1. bare Cu(111), reaction Ru(EtCp)(dmpd) → C14H19Ru* + H* (by C-H scission; Ru(EtCp)(dmpd) = (2,4-dimethylpentadienyl)(ethylcyclopentadienyl)ruthenium) at a full inhibitor layer of aniline (bound by aniline → C6H6N* + ½ H2; 5.4 per nm²), less one molecule per cell,, 1.48 nm² cell, gas at 10 Pa: transition-state theory on optB88-vdW//r2SCAN+rVV10 (remark: not checked against measurements; a structure isn't fully relaxed; a surface atom is drawn up, over an unknown barrier; from a constrained structure, not a true saddle; the final products' energy is unknown; with estimated vibrations) log10 of the net turnover frequency in s⁻¹ at 150 °C, neglecting competing reactions -26.7, log10 of the net turnover frequency in s⁻¹ at 250 °C, neglecting competing reactions -21.8, log10 of the net turnover frequency in s⁻¹ at 350 °C, neglecting competing reactions -18.4
2. clean W(110) surface, reaction AlEt3 → C6H14Al* + H* (by C-H scission; AlEt3 = triethylaluminium) at a full inhibitor layer of butanethiol (bound by BuSH → C4H9S* + ½ H2; 6.1 per nm²), less one molecule per cell,, supercell area 1.48 nm², p_gas = 10 Pa: transition-state theory on rev-vdW-DF2//r2SCAN+rVV10 (remark: not checked against measurements; assumes that the H is carried off; from a constrained structure, not a true saddle; its electronic state is in doubt; the inhibitors move aside, over an unknown barrier; the reference layer relaxed to a lower form; the top may be a constrained point on the way into the layer; with estimated vibrations) log10 of the net turnover frequency in s⁻¹ at 150 °C, neglecting competing reactions -13.0, log10 of the net turnover frequency in s⁻¹ at 250 °C, neglecting competing reactions -11.1, log10 of the net turnover frequency in s⁻¹ at 350 °C, neglecting competing reactions -9.9